Calculated properties

r2SCAN+rVV10 run on amorphous Te52Sb48 (remark: a learned potential made the glass; this method failed its lab check; its conductivities tend to be low) finished: Allen-Feldman thermal conductivity (600 K) = 0.164 W/(m K)
r2SCAN+rVV10 run on amorphous Zr0.53Hf0.4La0.07O0.79N0.79 (remark: a learned potential made the glass; this method failed its lab check; its conductivities tend to be low) finished: Allen-Feldman thermal conductivity (100 K) = 0.426 W/(m K), Allen-Feldman thermal conductivity (150 K) = 0.589 W/(m K), Allen-Feldman thermal conductivity (200 K) = 0.710 W/(m K), Allen-Feldman thermal conductivity (250 K) = 0.797 W/(m K), Allen-Feldman thermal conductivity (400 K) = 0.935 W/(m K), Allen-Feldman thermal conductivity (500 K) = 0.977 W/(m K)
r2SCAN+rVV10 run on amorphous La2O3-Al2O3-ZrO2 (molar ratio 50.5:29.7:19.8) (remark: a learned potential made the glass; this method failed its lab check; its conductivities tend to be low) finished: Allen-Feldman thermal conductivity (100 K) = 0.409 W/(m K), Allen-Feldman thermal conductivity (150 K) = 0.554 W/(m K), Allen-Feldman thermal conductivity (200 K) = 0.654 W/(m K), Allen-Feldman thermal conductivity (250 K) = 0.723 W/(m K), Allen-Feldman thermal conductivity (400 K) = 0.827 W/(m K), Allen-Feldman thermal conductivity (500 K) = 0.858 W/(m K)
r2SCAN+rVV10 run on amorphous Se56Si26S13Ge5 (remark: a learned potential made the glass; this method failed its lab check; its conductivities tend to be low) finished: Allen-Feldman thermal conductivity (100 K) = 0.131 W/(m K), Allen-Feldman thermal conductivity (150 K) = 0.143 W/(m K), Allen-Feldman thermal conductivity (200 K) = 0.150 W/(m K), Allen-Feldman thermal conductivity (250 K) = 0.154 W/(m K), Allen-Feldman thermal conductivity (400 K) = 0.160 W/(m K), Allen-Feldman thermal conductivity (500 K) = 0.162 W/(m K)